Calculated properties

## LaPd2In2 (P21/m)
r2SCAN results
K0: 90 GPa